Simulation summary

Within r2SCAN meta-GGA, substitutional In on the Zr site in amorphous Ni₅₀Zr₅₀ (arithmetic mean over sites) (remark: this method missed its lab check; a learned potential made the glass; only 2 sites gave a value; sites were chosen for an easy hop of the host's atom) is found to have an activation energy of the vacancy hop relative to Zr's own (barrier difference less binding) of 0.08 eV.